Compound	Symmetry	System	experimental value	Functional	Remark	Result
Ba1 Sb2	No. 11	-	-	PBE+D3	doubtful: it includes the strain energy of another functional's geometry	formation energy per atom -0.8 eV per atom
CuPt-ordered In2SbAs	No. 160	-	-	DFT-PBE	-	electronic density of states near the Fermi level (within about 0.2 eV) 0.036 states/eV per atom; energy relative to the I-42d phase 14.80 meV/atom
Ga2 In1 P3	No. 146	under 3 GPa	-	DFT-PBEsol	-	volume 21 Å³ per atom
Ni6GaAl	P4/mmm	+2% biaxial strain in the (001) plane, other dimensions held	-	DFT-PBEsol	-	net magnetic moment μ 0.2 Bohr magnetons per atom
Ga1 In1 O3	No. 221	-	-	DFT-r2SCAN	-	formation energy per atom -1.3 eV per atom
Lu2 O7 Si2	No. 227	ε_[110] = -1%, uniaxial	-	MACE-MPA-0 (machine-learned potential)	-	strain energy 0.912 meV/atom; stress along the uniaxial loading direction (positive for tension) -3.001 GPa
As5 Ga6 P1	No. 156	-	-	PET-OMAD-S+D3(BJ) (machine-learned potential)	-	volume 22 Å³ per atom
Cu1 Hf1	No. 221	-	-	AM05	-	formation energy per atom -0.1 eV per atom
Ga1 In1 O6 Sc2	No. 146	ε_[1-100] = -1.5%, uniaxial	-	DFT (LDA)	-	electron effective mass 0.43 mₑ
ZrSi2O6	C2	+2.4% uniaxial strain along [010]	-	DFT-PBEsol	-	strain energy 0.962 meV/atom; stress along the uniaxial loading direction (positive for tension) 1.050 GPa
Ga2Al3N2As3	Cm	-	-	BLYP	-	electronic density of states near the Fermi level (within about 0.2 eV) 0.033 states/eV per atom
O3 Sc1 Y1	No. 156	-	-	MACE-MPA-0+D3(BJ) (machine-learned potential)	-	formation energy per atom -3.7 eV per atom
hexagonal La2O3	-	-	-	DFT-r2SCAN	doubtful	direction-averaged hole mass m_h (harmonic mean) 1.563 mₑ
Cl2 I1 K3	No. 187	-	-	DFT (LDA)	-	direction-averaged hole mass m_h (harmonic mean) 0.946 mₑ; shear modulus (VRH average) 9.10 GPa; E_Hill 23.78 GPa; second-order elastic constant C11 27.97 GPa; second-order elastic constant C12 16.27 GPa
Cd1 Mg1 Se2	No. 156	-	-	DFT-PBE	-	volume 28 Å³ per atom
Na3LiI4	P-43m	-	-	MS2	-	electron effective mass 0.38 mₑ
Cl3 Cs1 Tl1	No. 225	-3% (001) biaxial strain, out-of-plane dimension fixed	unstrained Cl3 Cs1 Tl1 (perovskite): optical gap 2.5 eV (approximate)	DFT-PBE	-	calculated bandgap energy 0.6 eV
Hf1 O4 Zr1	No. 65	-	-	PET-OMat-S (machine-learned potential)	-	volume 13 Å³ per atom
Se1 Te3 Zr2	No. 156	+3% [11-20]/[0001] shear strain	-	PBE+D3(BJ)	-	electronic density of states near the Fermi level (within about 0.2 eV) 0.305 states/eV per atom; strain energy 1.648 meV/atom; shear stress τ 0.635 GPa
Al2 N1 P1	No. 156	ε_biax = -1% in the (0001) plane	-	AM05	-	calculated bandgap energy 0.0 eV
Cd1 Pb1 Te2	No. 160	-	-	DFT-PBE	-	volume 42 Å³ per atom
O6 Pb1 Sr2 Zr1	No. 123	-	-	AM05	-	calculated E_g (direct) 2.134 eV
Sc2Se2Te	-	sheet	-	rSCAN	doubtful	E_vac − E_VBM 5.9 eV
Ni4 O8 V1 Zn1	No. 216	-	-	PBE+U	-	lattice constant a 8.397 Å